When the reaction Y* + F* + H2(g) → YH* + HF(g) at a top Y atom (originally bonded to 3 O and 3 F) on surface-fluorinated bixbyite Y2O3(111) (F coverage: 3.1 atoms/nm²) (surface unit cell of 1.94 nm²) is calculated with ωB97M-V//r2SCAN+rVV10 (remark: not checked against measurements), the energy of reaction for ligand uptake is 2.38 eV.
When the aqueous cleavage of the Ge-Ge bond of GeH2(GeH3)-GeH3 (a cluster model of germanium) by HF2⁻ (2 further explicit waters, etchant at 1 mol/L, direct path with no adduct) is calculated with ωB97M-V/SMD//B3LYP-D4 (remark: this method missed its lab check), the Gibbs energy change ΔG for forming the prereaction complex from the separated reactants at 25 °C is 28.7 kJ mol⁻¹, the Gibbs energy of the transition state relative to the separated reactants (2 Ge-F bonds form, Ge-Ge breaks and H transfer, 25 °C) is 145.7 kJ/mol and the free energy of the product complex with respect to the isolated reactants at 25 °C is 29.5 kJ mol⁻¹.
We ran r2SCAN+rVV10 on interstitial Mo in rock-salt PbSe [Fm-3m] and found that its r_min(Mo–Se), charge state q = +4 is 2.47 angstrom, its r_min(Mo–Se), charge state q = +3 is 2.55 angstrom and its r_min(Mo–Se), charge state q = +2 is 2.58 angstrom.
When the first intermediate in the aqueous cleavage of the Si-O bond of Si(OSiH3)3-OSiH3 (a cluster model of SiO2) by two HF (3 further explicit waters, etchant at 1 mol/L, its parts already together, associative path; at this point: adduct) is calculated with B3LYP-D4/C-PCM, the Si–O distance to the leaving group is 1.661 angstrom, the internuclear separation R(Si–F) of the new bond is 1.756 angstrom and the angle between the newly formed bond and the leaving-group bond is 89 deg.
When substitutional Gd on the Al site in Ga7AlAs8 [F-43m, cubic] (chemically ordered alloy) is calculated with DFT-HSE06, the r_min(Gd–As), charge state q = 0 is 2.69 angstrom and the gadolinium displacement from the lattice site in the 0 charge state is 0.34 angstrom.
When substitutional N on the O site next to substitutional Sc on the Zr site in monoclinic ZrO2 (charge +1, spin 1/2, on the O site with 3 Zr at a mean 2.09 Å, about C1 symmetry, nucleus: Zr with 7 O at 2.08 to 2.28 Å, 3.14 Å from the atom with the most spin) is calculated with DD-PBE0 on HSE06 geometries (remark: the isotropic part lacks core polarization), the Zr-91 spin-dipolar hyperfine constant A_dip (A∥ = A_iso + 2A_dip) is -1.87 MHz.
When a substitutional Ga atom next to the Cr interstitial in c-Si (charge +1, spin 2, about Cs symmetry, nucleus: Si with 4 Si at 2.33 to 2.36 Å, 4.85 Å from the atom with the most spin, mean of 2 alike) is calculated with DFT-HSE06, the spin density integrated over the atom's Voronoi cell is 0.009 electrons, the s contribution to the site's PAW-sphere spin magnetisation is 0.002 electrons and the d-orbital spin population in the atom's PAW sphere is 0.001 electrons.
We ran DFT-r2SCAN on a Ga atom (bonded to 5 O; 2.59 Å from the defect) at an O vacancy holding one H (charge -1; as H on metal; the missing O was bonded to 2 Ga; nearest metals Ga at 1.4 Å, Ga at 1.7 Å, Ga at 2.6 Å, In at 2.9 Å and In at 3.5 Å) in a-InGaO (In:Ga = 1:2) (remark: such values missed their lab check; a learned potential made the glass; metals trap two of the electrons, and in HSE06 such forms are almost never as stable as charge +1) and found that its nuclear quadrupole coupling constant C_Q of ⁷¹Ga is 18.9 MHz and its asymmetry parameter η of the electric field gradient tensor is 0.40.